Al(N(CH3)2)3* → Al(N(CH3)2)2* + N(CH3)2* on the mixed Al/Sc-terminated (111) surface of Al3Sc with 7.9 Br/nm² preadsorbed, 2.03 nm² cell; r2SCAN+rVV10//rev-vdW-DF2 (remark: the same calculation in rev-vdW-DF2 missed its lab check on clean surfaces' barriers; the surface itself rearranges; the layer rearranges into a higher form than its reference, and a lower one may exist; only an estimate, as no saddle converged; it binds differently on the clean surface); ΔETS relative to the clean surface (gas-phase reference for both): 3.04 eV
rutile magnesium difluoride (space group #136), O replacing F (O_{F}); r2SCAN with HSE06 band edges (remark: a charge may not be stable; the carriers may be the host's own; a further charge may be stable; this method missed its lab check); most positive stable charge: 3 e
InGaZnO4 (amorphous), H atom (neighbours Zn at 1.71 Å (which has 3 O), Zn at 1.76 Å (3 O); nearest O at 2.82 and 2.90 Å) at an O vacancy holding one H (charge 0; as H on metal; the missing O was bonded to 1 Ga and 2 Zn; nearest metals Ga at 1.9 Å, Zn at 1.9 Å, Zn at 2.2 Å, Zn at 3.4 Å and Ga at 3.8 Å); LAK on r2SCAN geometries (remark: not checked against measurements; a learned potential made the glass; it may ionize in a larger cell; this form is never the stable one in HSE06); isotropic hyperfine constant A_iso of ¹H: 103 MHz; ¹H HFCC (smallest-magnitude principal component): 97.0 MHz; principal value of A(¹H) with the second-largest magnitude: 99.0 MHz; largest-magnitude principal value of the ¹H hyperfine tensor: 113 MHz
polar orthorhombic HfO2 (space group 29) with cation-site Gd at 6.25% and compensating O vacancies on 1.56% of the O sublattice, (111) film at +1% biaxial strain, one quasi-random Hf30Gd2O63 cell, uniform polarization reversal through the tetragonal structure; LDA (remark: the same calculation in r2SCAN+rVV10 missed its lab check; real films switch at far lower fields); Ec (intrinsic, max. path slope, forward): 12.7 MV/cm; ideal coercive field from the steepest point of the switching energy profile, backward: 12.5 MV/cm
the (103)[010] symmetric tilt grain boundary in C11b MoSi2, pulled along its normal at 0 K with the lateral lattice held, 36-site bicrystal 3.2 Å across at its narrowest with boundaries 12 Å apart; RPBE (remark: not checked against measurements); Δσ_ITS relative to the perfect crystal pulled along the same direction in its primitive cell: -16.5 %
elementary step CH2CH2N(CH2)CH2* + * → CH2CHN(CH2)CH2* + H* on Ni2Al3(10-11) with Al termination; rev-vdW-DF2 (remark: this method missed its lab check); forward activation barrier from the adsorbed reactant: 0.99 eV
a-InGaZnO (In:Ga:Zn = 1:2:1), O atom (of a hydroxyl; neighbours Ga at 1.89 Å (which has 4 O), In at 2.23 Å (6 O); H at 0.975 Å; 0.98 Å from the defect) at interstitial H (charge +1; as a hydroxyl; nearest metals Ga at 2.5 Å, In at 2.7 Å, In at 3.0 Å, Zn at 3.0 Å and Ga at 3.1 Å); LAK ΔSCF on r2SCAN geometries (remark: a learned potential made the glass; without the cell's charged background, about 0.2 eV higher per unit of positive charge); O 1s core-level binding energy shift relative to the O average in the defect-free film: 1.86 eV
deposition of Mo5Si3(s) from 5 MoI4(g) and 16 SiH2I2(g) with release of 13 SiI4(g) and 16 H2(g); CCSD(T) with measured sublimation enthalpies and rev-vdW-DF2's formation energy of the solid; enthalpy of reaction at 298 K: -16.13 eV